Task: estimate the PBE result for PtRu$_2$Pd$_3$Si$_3$ (Amm2) (remark: doubtful: it includes the strain energy of another functional's geometry).
Answer: energy of formation -0.5 eV/atom

Task: estimate the PBEsol result for Ti$_3$ZrO$_8$ (Cmmm).
Answer: energy of formation -3.2 eV/atom

Q: What does r²SCAN+rVV10 give for W2CrMoO12 (Cm)?
A: The energy of formation is -2.0 eV/atom.

Task: estimate the PET-OMAD-S (machine-learned potential) result for In$_2$Sc$_6$CN (Fm$\bar{3}$m).
Answer: energy of formation -1.0 eV/atom